the In3CuSb2Te2 (001) surface in P-4m2 was studied in HSE06, as a correction to r2SCAN+rVV10, where its ionisation energy by HSE06 equals 5.14 eV and its electron affinity by HSE06 at the most stable face equals 4.42 eV. Within r2SCAN+rVV10, Sn2Bi2Te5 in P-3m1 is found to have a net magnetic moment of 0.00 μB/atom.